First-principles data

With r2SCAN on r2SCAN+rVV10 geometries, we obtain for a Pbcn Hf0.5Zr0.5O2 (110) slab in vacuum (4 cation layers) (2 H2O adsorbed on each side of the slab per 39 Å² cell, Hf and Zr on alternating planes, indexed to a 5.0 × 5.7 × 5.2 Å bulk cell) (remark: not checked against measurements; sensitive to the arrangement of H) an abs(E_vac(top face) − E_vac(bottom face)) of 0.00 eV.
Calculations on a freestanding (110)-oriented film of TiO2 in the α-PbO2 structure (Pbcn, 4 cation layers thick) (2 adsorbed H2O per face per 35 Å² surface unit cell, indices based on a 4.5 × 5.5 × 4.9 Å unit cell) with LDA on r2SCAN+rVV10 geometries (remark: not checked against measurements; sensitive to the arrangement of H) yield an abs(E_vac(top face) − E_vac(bottom face)) of 0.01 eV.
With r2SCAN+rVV10, we obtain for a free-standing (110) film of 4 cation layers cut from α-PbO2-type (Pbcn) GeO2 (indexed on a 4.3 × 5.3 × 4.8 Å cell, with 2 HF taken up on each face per 33 Å² cell) (remark: not checked against measurements; sensitive to the arrangement of H) an abs(E_vac(top face) − E_vac(bottom face)) of 0.00 eV and an ionisation energy change ΔIE from the bare film (bulk band-edge reference, two-face average) of 0.30 eV.
With LDA on r2SCAN+rVV10 geometries, we obtain for a free-standing (110) film of 6 cation layers cut from tetragonal (P42/nmc) HfO2 (indexed on a 3.6 × 3.6 × 5.2 Å cell, with 2 NH3 taken up on each face per 26 Å² cell) (remark: not checked against measurements; it may have no barrier to the lower form; sensitive to the arrangement of H; only metastable) an abs(E_vac(top face) − E_vac(bottom face)) of 0.02 eV.
With PBEsol on r2SCAN+rVV10 geometries, we obtain for a free-standing (01-11) La2O3 slab (hexagonal, P-3m1) comprising 6 cation layers (planes indexed in a 3.9 × 3.9 × 6.1 Å lattice, (2×1) surface mesh, loading of 3 HF/55 Å² on each face) (remark: not checked against measurements; sensitive to the arrangement of H) an abs(E_vac(top face) − E_vac(bottom face)) of 0.01 eV.
With HSE06 on r2SCAN+rVV10 geometries, we obtain for a free-standing ZrO2 slab (parent phase: antipolar orthorhombic Pbca, orientation: (100), cation layers: 7) (indices defined for lattice constants 10.1, 5.3, 5.1 Å, nothing adsorbed) (remark: not checked against measurements) an abs(E_vac(top face) − E_vac(bottom face)) of 0.16 eV.
Calculations on an unsupported (110) slab of rutile SnO2 (space group P42/mnm) containing 4 cation layers (2×1 slab model with a 43 Å² cross section, 2 NH3 added to each of its two faces) with r2SCAN+rVV10 (remark: not checked against measurements; sensitive to the arrangement of H) yield an abs(E_vac(top face) − E_vac(bottom face)) of 0.00 eV and an ionisation energy change ΔIE from the bare film (bulk band-edge reference, two-face average) of -2.73 eV.
With r2SCAN on r2SCAN+rVV10 geometries, we obtain for a free-standing (100) film of 6 cation layers cut from cubic (fluorite, Fm-3m) CeO2 (with 1 HF taken up on each face per 29 Å² cell) (remark: not checked against measurements; sensitive to the arrangement of H) an abs(E_vac(top face) − E_vac(bottom face)) of 0.00 eV.
With PBEsol on r2SCAN+rVV10 geometries, we obtain for a freestanding MgO thin film with (100) surfaces and 8 cation layers derived from the Fm-3m rocksalt structure (2×2 slab model with a 35 Å² cross section, 4 HF added to each of its two faces) (remark: not checked against measurements; sensitive to the arrangement of H) an abs(E_vac(top face) − E_vac(bottom face)) of 0.00 eV.